an isolated slab with 6 metal-atom layers built from bulk P21/c ZrO$_2$ in the ($\bar{1}$11) orientation (bare, doped with 1 Ce for Zr per 44 Å² cell, dopants in the middle layers) was studied in one-shot HSE06 on r2SCAN+rVV10 orbitals and geometries (remark: not checked against measurements), where its solution energy per Ce from fluorite-type (C1) CeO$_2$, precipitating monoclinic ZrO$_2$ equals 0.711 eV per Ce.
Within r2SCAN on r2SCAN+rVV10 geometries, a vacuum-separated Hf$_{0.5}$Zr$_{0.5}$O$_2$ (101) slab containing 6 cation planes and constructed from the tetragonal structure (space group P42/nmc) (indexed on a 3.6 × 3.6 × 5.2 Å cell, Hf and Zr in alternate planes, bare, doped with 1 Ce for Hf per 45 Å² cell, dopants in the second cation layer) (remark: not checked against measurements) is found to have a solution energy per Ce from fluorite-type (C1) CeO$_2$, precipitating monoclinic HfO$_2$ of 0.316 eV per Ce and a change in vacuum-level offset upon doping (face nearer the dopants minus far face) of -0.03 eV.